Computed values

According to r²SCAN+D3, Br4 Cl2 Hg11 (No. 12) has a magnetization M of 0.00 μ_B/atom.
At the PBE level, UTiSb (P4/nmm) shows a magnetization M of 0.00 μ_B/atom.
According to HSE06, ScAlF6 (Fm-3m) has a magnetization M of 0.00 μ_B/atom.
According to r²SCAN+U, Cr1 K2 Mn1 O4 (No. 7) has a magnetization M of 0.38 μ_B/atom.
According to PBE, Mg6 Pd1 (No. 63) has a magnetization M of 0.00 μ_B/atom.
At the r2SCAN level, Pb1 Pt2 (No. 227) shows a magnetization M of 0.00 μ_B/atom.
According to r2SCAN, LuAuSi (P-6m2) has a magnetization M of 0.00 μ_B/atom.
At the PBE level, lithium arsenide (No. 191) shows a magnetization M of 0.00 μ_B/atom.